Simulation summary

formula; symmetry; method; mass per unit volume [g/cc]; formation energy ΔEcp relative to the most competing phases [meV atom⁻¹]; DOS at EF [per eV per atom]
alpha-VIr; Cmmm; PBEsol; 15.11; -17; 0.64